First-principles data

SrCa2LaRu intermetallic (space group P4/mmm) / r²SCAN+rVV10 / DOS within ~0.2 eV of EF: 0.827 states/eV per atom
Hf2GaN (space group R3m), at 5 GPa / DFT (LDA) / DOS within ~0.2 eV of EF: 0.344 states/eV per atom / mean Fermi velocity ⟨vF⟩: 5.058 10⁵ m/s